Crystal  Case  Functional  Remark  1σ of the Zn 2p CLS (N = 14 sites with Zn as that atom) [eV]
amorphous In-Ga-Zn oxide (In:Ga:Zn = 1:1:2)  metal with a share of the trapped electrons at an O vacancy holding one H (charge -1; with two electrons trapped on metals)  LAK ΔSCF on r2SCAN geometries  not checked against measurements; a learned potential made the glass; most sites may ionize in a larger cell; some sites include a lasting rearrangement of the glass; most sites are probably less stable than at charge +1  0.28